When the recoil ejection of HCl from the surface of α-quartz SiO2(0001) with 9.7 geminal silanols per nm², then modified (added HCl: 4.2 per nm²) (kick along the outward normal to the group HCl as a whole, which has no covalent bonds to the surface and whose H lies 0.93 Å below the highest atom, 1.44 nm² cell at 0 K) is calculated with r²SCAN (remark: not checked against measurements), the frozen-atom removal energy (to take neutral HCl far away with every atom frozen) is 0.33 eV.
We ran optB88-vdW on rev-vdW-DF2 geometries on an ordered monolayer of the carboxylic acid C19H38O2 (R-COOH → RCOO* + ½ H2, R = octadecyl) on clean NiAl(110) (remark: not checked against measurements; a small difference, which magnifies errors) and found that its reaction energy per added molecule (on going from 3.46 to 4.33 per nm², negative if favourable) is -4.1 eV.
We ran DD-PBE0 on HSE06 geometries on Ca on Al's site next to Cl on O's site in alpha-Al2O3 in R-3c (charge +2, spin 1, about C1 symmetry, nucleus: O with 4 Al at 1.87 to 2.24 Å and 1 O at 2.11 Å, with the most spin) and found that its isotropic ¹⁷O hyperfine coupling a is -33.2 MHz, its axial ¹⁷O hyperfine coupling b (A∥ = a + 2b) is -48.2 MHz, its quadrupole coupling eQVzz/h of ¹⁷O is -10.1 MHz and its net spin on the atom (in its Voronoi cell) is 0.588 electrons.
We ran r2SCAN+rVV10 on atomic zinc at the coherent boundary between (111)-oriented Cu and two-layer h-BN (interfacial solute density of one atom per 0.66 nm², 1:1 surface cells in coincidence at 0°, BN side strained by 0.7% and 0.7%) (remark: not checked against measurements; an idealized interface, with no sites tried inside the BN; includes a transfer of charge that parted faces wouldn't have) and found that its free-surface segregation energy from a substitutional site in bulk Cu (negative if bound) (solute on the BN fracture surface) is 1.82 eV.
When a C atom (bonded to H, 2 C and Pt) of intact adsorbed Pt(MeCp)Me3 on bare Ru(0001) (coverage 0.99 per nm²) is calculated with PBEsol ΔSCF on r2SCAN+rVV10 geometries (remark: its lab check passed, but had no case like this; partly dissociated, with a bond stretched by over 18%; at best metastable, as a reacted form is lower), the core-level C 1s binding energy (from the Fermi level, calibrated to one measured line) is 284.00 eV.
When an O atom (neighbours Ga at 1.97 Å (which has 4 O), Zn at 1.99 Å (4 O), In at 2.18 Å (5 O), In at 2.22 Å (6 O); 2.63 Å from the defect) at an O vacancy holding one H (charge +1; as H on metal; the missing O was bonded to 1 In, 1 Ga and 1 Zn; nearest metals Ga at 1.7 Å, In at 2.0 Å, Zn at 3.2 Å, Ga at 3.2 Å and In at 3.7 Å) in amorphous In-Ga-Zn oxide (In:Ga:Zn = 3:2:1) is calculated with HSE06 on r2SCAN geometries (remark: such values missed their lab check; a learned potential made the glass; includes a lasting rearrangement of the glass), the quadrupole coupling C_Q of ¹⁷O is 1.84 MHz and the field-gradient asymmetry η is 0.61.
We ran r2SCAN-D4//rev-vdW-DF2 on solid Sc(C12H19N2)(C5H5)2 (C12H19N2 has SMILES CC(C)N=C([N-]C(C)C)C1=CC=CC1) (molecular crystal, SG P21/c, 4 f.u./primitive cell, hypothetical packing modeled on the Y analog) (remark: the same calculation in rev-vdW-DF2 missed its lab check on differences between like compounds) and found that its static sublimation energy (no vibrations) is 120.3 kJ/mol, its sublimation enthalpy at 298 K (estimated as the static energy minus 2RT) is 115.3 kJ/mol and its D4 dispersion part of the static sublimation energy is 81.5 kJ/mol.
When B substituting for Si at the coincidence interface of tetragonal WSi2(110) with Si-terminated 3C-SiC(111) (one solute atom per 0.71 nm², matched at 4:9 surface cells, rotated by 0.2°, SiC strained by -1.7% and -2.5%) is calculated with RPBE (remark: not checked against measurements; an idealized interface, with no sites tried inside the SiC), the segregation energy from a substitutional site in bulk WSi2 (negative if bound) (most stable site) is 0.17 eV.
When the reaction CCTBA → CO* + C11H10Co2O5* (dissociative adsorption) on bare Pt(111) facet (1.07 nm² slab cell) is calculated with r2SCAN+rVV10 (remark: its electronic state is in doubt), the Co-C distance at the transition state (a bond that the reaction breaks) is 2.53 Å and the lower bound on the transition state's imaginary frequency is 175 cm-1.
We ran HSE06 (relaxed in HSE06) + transition-state theory with r2SCAN prefactors on interstitial H in amorphous In-Hf-Zn oxide (In:Hf:Zn = 3:1:2) (mean over samples) (remark: a learned potential made the glass; the activation energy is too high, to judge by measurements on In-Ga-Zn oxides) and found that its log10 of the defect's diffusivity in cm²/s (charge +1, at 100 °C) is -18.6, its log10 of the defect's diffusivity in cm²/s (charge +1, at 200 °C) is -15.0, its log10 of the defect's diffusivity in cm²/s (charge +1, at 300 °C) is -12.7 and its log10 of the defect's diffusivity in cm²/s (charge +1, at 400 °C) is -11.0.
When the nearest metal to an H on metal at an O vacancy holding one H (charge +1) in amorphous phase of In-Ga-Zn-O with 5:1:6 cation stoichiometry is calculated with HSE06 ΔSCF on r2SCAN geometries (remark: not checked against measurements; a learned potential made the glass), the scatter (1σ) of the core-level Ga 2p binding-energy shift (over 6 sites where that is Ga) is 0.25 eV.
When the reaction Ni(dmap)2* → Ni(dmap)* + dmap* on Ni/Si-terminated NiSi(111) precovered with 10.4 O per nm² (1.54 nm² cell, dmap: 1-dimethylamino-2-propoxide) is calculated with r2SCAN+rVV10//rev-vdW-DF2 (remark: the same calculation in rev-vdW-DF2 missed its lab check on clean surfaces' barriers; the surface itself rearranges; the layer rearranges into a lower form than its reference; the layer has a lower arrangement that the search missed; the barrier may be far too high, as the path may not begin at the reactant's lowest pose; counts from the reactant's rearranged layer; the top may be too high, as its layer is in a higher form than the reactant's; may include a further rebuilding of the surface; a lower path may have been missed), the reverse activation barrier from the separately adsorbed products is 5.06 eV.